compound  case  theory  remark  result
Ga2O3 (amorphous)  O atom (bonded to 3 Ga at 1.84 to 2.10 Å), no defects, quench #8  HSE06 on r2SCAN geometries  such values missed their lab check; a learned potential made the glass  oxygen-17 quadrupolar coupling C_Q 5.37 MHz
amorphous In-Ga oxide (In:Ga = 1:5)  O atom (bonded to 1 In and 2 Ga; 2.59 Å from the defect) at an O vacancy holding two H (charge 0; as two H on metals; the missing O was bonded to 1 In and 2 Ga; nearest metals Ga at 1.6 Å, Ga at 2.1 Å, In at 2.4 Å, Ga at 3.2 Å and Ga at 3.6 Å)  LAK on r2SCAN geometries  such values missed their lab check; a learned potential made the glass  oxygen-17 quadrupolar coupling C_Q 4.10 MHz
amorphous In-Zn oxide (In:Zn = 2:1)  O atom (bonded to 4 In; 3.89 Å from the defect) at an O vacancy holding two H (charge +2; as one H on metal and a hydroxyl; the missing O was bonded to 2 In and 2 Zn; nearest metals Zn at 2.2 Å, In at 2.2 Å, Zn at 2.3 Å, In at 2.6 Å and In at 2.9 Å)  r²SCAN  such values missed their lab check; a learned potential made the glass; includes a lasting rearrangement of the glass; the sign means little, as η is near 1  oxygen-17 quadrupolar coupling C_Q 1.15 MHz; EFG asymmetry parameter η 0.96
indium gallium oxide (amorphous, 1 In per 2 Ga)  O atom (bonded to 3 Ga; 2.54 Å from the defect) at an O vacancy holding one H (charge +1; as H on metal; the missing O was bonded to 1 In and 2 Ga; nearest metals Ga at 1.9 Å, In at 2.2 Å, Ga at 2.3 Å, Ga at 3.1 Å and Ga at 3.7 Å)  HSE06 on r2SCAN geometries  such values missed their lab check; a learned potential made the glass  oxygen-17 quadrupolar coupling C_Q 5.13 MHz
a-InGaZnO (In:Ga:Zn = 1:3:6)  O atom (bonded to 2 Ga and 1 Zn; 3.60 Å from the defect) at interstitial H (charge -1; as a hydroxyl; nearest metals Zn at 2.4 Å, In at 2.6 Å, Ga at 2.6 Å, Ga at 2.6 Å and Zn at 2.7 Å)  LAK on r2SCAN geometries  such values missed their lab check; a learned potential made the glass; metals trap two of the electrons, and in HSE06 such forms are almost never as stable as charge +1  oxygen-17 quadrupolar coupling C_Q 4.89 MHz
amorphous In-Ga-Zn oxide (In:Ga:Zn = 2:3:1)  O atom (bonded to 3 In and 1 Ga; 2.74 Å from the defect) at an O vacancy (charge 0; the missing O was bonded to 2 In and 2 Ga; nearest metals Ga at 1.7 Å, In at 1.9 Å, Ga at 2.6 Å, In at 2.7 Å and Ga at 3.6 Å)  LAK on r2SCAN geometries  such values missed their lab check; a learned potential made the glass  oxygen-17 quadrupolar coupling C_Q -1.20 MHz
a-InGaZnO (In:Ga:Zn = 1:4:1)  O atom (bonded to 1 In, 1 Ga and 1 Zn; 2.66 Å from the defect) at an O vacancy (charge +2; the missing O was bonded to 2 Ga and 1 Zn; nearest metals Zn at 2.0 Å, Ga at 2.4 Å, Ga at 3.0 Å, Zn at 3.5 Å and In at 3.6 Å)  r²SCAN  such values missed their lab check; a learned potential made the glass  oxygen-17 quadrupolar coupling C_Q 4.55 MHz; EFG asymmetry parameter η 0.83
amorphous Ga-Zn oxide (Ga:Zn = 1:5)  O atom (bonded to 4 Zn at 1.87 to 2.27 Å), defect-free, quenched sample 6  r²SCAN  such values missed their lab check; a learned potential made the glass  oxygen-17 quadrupolar coupling C_Q -3.12 MHz; EFG asymmetry parameter η 0.86
indium zinc oxide (amorphous, 1 In per 2 Zn)  O atom (bonded to 2 In and 2 Zn; 3.78 Å from the defect) at interstitial H (charge -1; as a hydroxyl; nearest metals Zn at 2.2 Å, In at 2.5 Å, Zn at 2.5 Å, Zn at 2.6 Å and Zn at 2.7 Å)  r²SCAN  such values missed their lab check; a learned potential made the glass; it may ionize in a larger cell; metals trap two of the electrons, and in HSE06 such forms are almost never as stable as charge +1; includes a lasting rearrangement of the glass; the sign means little, as η is near 1  oxygen-17 quadrupolar coupling C_Q 2.14 MHz; EFG asymmetry parameter η 0.94
a-InGaZnO (In:Ga:Zn = 3:1:2)  O atom (bonded to 4 In; 3.52 Å from the defect) at interstitial H (charge +1; as a hydroxyl; nearest metals Zn at 2.4 Å, In at 2.5 Å, Zn at 2.7 Å, In at 2.8 Å and Ga at 2.8 Å)  HSE06 on r2SCAN geometries  such values missed their lab check; a learned potential made the glass  oxygen-17 quadrupolar coupling C_Q 3.13 MHz
In2O3 (amorphous)  O atom (bonded to 4 In; 2.70 Å from the defect) at an O vacancy with one H 2.6 Å away (charge -1; as H on metal; the missing O was bonded to 4 In; the metals nearest to the vacant site are In at 1.8 Å, In at 2.1 Å, In at 2.3 Å, In at 3.0 Å and In at 3.9 Å)  HSE06 on r2SCAN geometries  such values missed their lab check; a learned potential made the glass; it may ionize in a larger cell; metals trap two of the electrons, and in HSE06 such forms are almost never as stable as charge +1; the sign means little, as η is near 1  oxygen-17 quadrupolar coupling C_Q 2.91 MHz
indium gallium oxide (amorphous, 2 In per 1 Ga)  O atom (bonded to 3 In at 2.02 to 2.14 Å), no defects, quench #6  r²SCAN  such values missed their lab check; a learned potential made the glass  oxygen-17 quadrupolar coupling C_Q 5.82 MHz; EFG asymmetry parameter η 0.39
amorphous InGaZnO4  O atom (bonded to 1 In, 1 Ga and 1 Zn; 2.32 Å from the defect) at an O vacancy holding one H (charge -1; as H on metal; the missing O was bonded to 1 In, 1 Ga and 1 Zn; nearest metals Zn at 1.7 Å, In at 1.9 Å, Ga at 2.3 Å, Ga at 2.6 Å and Ga at 3.1 Å)  HSE06 on r2SCAN geometries  such values missed their lab check; a learned potential made the glass; it may ionize in a larger cell; metals trap two of the electrons, and in HSE06 such forms are almost never as stable as charge +1  oxygen-17 quadrupolar coupling C_Q 5.77 MHz
indium zinc oxide (amorphous, 1 In per 5 Zn)  O atom (bonded to 2 In and 2 Zn at 1.98 to 2.40 Å), no defects, quench #6  r²SCAN  such values missed their lab check; a learned potential made the glass  oxygen-17 quadrupolar coupling C_Q 2.83 MHz; EFG asymmetry parameter η 0.53
indium gallium oxide (amorphous, 3 In per 1 Ga)  O atom (bonded to 3 In and 1 Ga at 1.88 to 2.33 Å), no defects, quench #5  HSE06 on r2SCAN geometries  such values missed their lab check; a learned potential made the glass  oxygen-17 quadrupolar coupling C_Q -2.34 MHz
amorphous In-Ga-Zn oxide (In:Ga:Zn = 4:1:1)  O atom (bonded to 1 In and 2 Zn; 3.34 Å from the defect) at an O vacancy (charge +2; the missing O was bonded to 2 In and 1 Ga; nearest metals In at 2.3 Å, Ga at 2.6 Å, In at 2.8 Å, Zn at 3.0 Å and In at 3.8 Å)  r²SCAN  such values missed their lab check; a learned potential made the glass  oxygen-17 quadrupolar coupling C_Q 5.55 MHz; EFG asymmetry parameter η 0.15